crystal & case & theory & SiH displacement along the outward normal at t = 100.53 fs [Å] & SiH displacement along the outward normal at t = 124.87 fs [Å] & SiH displacement along the outward normal at t = 150.03 fs [Å] \\
\hline
(0001) surface of 4H-SiC with every top-layer Si capped by a single H & recoil ejection of SiH from the surface, T = 0 K, supercell area 0.98 nm², one trajectory following a 13.21 eV outward normal recoil of the whole SiH species, with its Si atom 1.49 Å deeper than the topmost atom and 3 Si–C bonds to the surface & r2SCAN molecular dynamics & 3.52 & 4.01 & 4.50 \\